{"formula": "CuSr2O2IBr", "sg": "I4mm, No. 107", "xc": "r2SCAN+U+rVV10", "formation energy [eV/atom]": -2.1}
{"formula": "AuBi3Se2", "sg": "P-3m1, No. 164", "xc": "r2SCAN+rVV10", "formation energy [eV/atom]": -0.2}
{"formula": "Nb2Co2Al", "sg": "P4/mbm", "xc": "r2SCAN meta-GGA", "formation energy [eV/atom]": -0.2}
{"formula": "Ti4Nb3Bi", "sg": "P4/mmm", "xc": "r2SCAN meta-GGA", "formation energy [eV/atom]": 0.0}
{"formula": "TcU3Tl3S8", "sg": "R-3m, No. 166", "xc": "r2SCAN+rVV10", "formation energy [eV/atom]": -1.2}
{"formula": "Bi2La4AsSe", "sg": "P2/m, No. 10", "xc": "r2SCAN+rVV10", "formation energy [eV/atom]": -1.7}
{"formula": "NbLi2KSe4", "sg": "I-42m, No. 121", "xc": "r2SCAN+rVV10", "formation energy [eV/atom]": -1.2}
{"formula": "CsLiPu2F8", "sg": "P2/m", "xc": "r2SCAN meta-GGA", "formation energy [eV/atom]": -3.7}
{"formula": "Rb3NaCu2P2", "sg": "Pm", "xc": "r2SCAN+rVV10", "formation energy [eV/atom]": -0.4}
{"formula": "La4As3S", "sg": "P2/c", "xc": "r2SCAN+rVV10", "formation energy [eV/atom]": -2.0}
{"formula": "InPt2Y5", "sg": "I4/mcm, No. 140", "xc": "r2SCAN meta-GGA", "formation energy [eV/atom]": -0.9}
{"formula": "Al5CuTi6", "sg": "Cmmm, No. 65", "xc": "r2SCAN meta-GGA", "formation energy [eV/atom]": -0.4}
{"formula": "MnGe3I8", "sg": "R-3m, No. 166", "xc": "r2SCAN+U+rVV10", "formation energy [eV/atom]": -0.4}
{"formula": "Y7NBr12", "sg": "R-3", "xc": "r2SCAN+rVV10", "formation energy [eV/atom]": -1.9}
{"formula": "YScRhZn", "sg": "F-43m", "xc": "r2SCAN meta-GGA", "formation energy [eV/atom]": -0.6}
{"formula": "IrNiTaMg", "sg": "F-43m, No. 216", "xc": "r2SCAN meta-GGA", "formation energy [eV/atom]": -0.4}
{"formula": "PuBr5Cl", "sg": "Cm, No. 8", "xc": "r2SCAN+rVV10", "formation energy [eV/atom]": -1.1}
{"formula": "Sm6RuO12", "sg": "R-3", "xc": "r2SCAN meta-GGA", "formation energy [eV/atom]": -3.2}
{"formula": "AlMg5", "sg": "P1, No. 1", "xc": "r2SCAN meta-GGA", "formation energy [eV/atom]": 0.0}
{"formula": "Y3As2Se", "sg": "Immm, No. 71", "xc": "r2SCAN meta-GGA", "formation energy [eV/atom]": -2.0}
{"formula": "Rb2PbPuO6", "sg": "R-3m", "xc": "r2SCAN meta-GGA", "formation energy [eV/atom]": -2.0}
{"formula": "AgBiSe2", "sg": "Fdd2", "measured": "AgBiSe2 (P-3m1): formation enthalpy -94.1 kJ/mol (298 K, EMF)", "xc": "r2SCAN+rVV10", "formation energy [eV/atom]": -0.3}
{"formula": "AuAg2Ca3", "sg": "Cmmm, No. 65", "xc": "r2SCAN meta-GGA", "formation energy [eV/atom]": -0.5}
{"formula": "K3Tl3SrI8", "sg": "R-3m", "xc": "r2SCAN+rVV10", "formation energy [eV/atom]": -1.3}
{"formula": "ZnRu2Si", "sg": "Fm-3m, No. 225", "xc": "r2SCAN meta-GGA", "formation energy [eV/atom]": -0.4}
{"formula": "AgYAs2", "sg": "Pnma, No. 62", "xc": "r2SCAN meta-GGA", "formation energy [eV/atom]": -0.9}
{"formula": "Pa2O4S", "sg": "R-3m, No. 166", "xc": "r2SCAN meta-GGA", "formation energy [eV/atom]": -3.4}
{"formula": "Au6Pd", "sg": "R-3m, No. 166", "xc": "r2SCAN meta-GGA", "formation energy [eV/atom]": 0.0}
{"formula": "La5As4S", "sg": "I4/mmm", "xc": "r2SCAN+rVV10", "formation energy [eV/atom]": -2.0}
{"formula": "FeMnScC2", "sg": "I-4m2, No. 119", "xc": "r2SCAN meta-GGA", "formation energy [eV/atom]": -0.1}
{"formula": "Pt2Ni3La", "sg": "P6/mmm, No. 191", "xc": "r2SCAN meta-GGA", "formation energy [eV/atom]": -0.5}
{"formula": "CoGe3", "sg": "Cmce", "xc": "r2SCAN meta-GGA", "formation energy [eV/atom]": 0.1}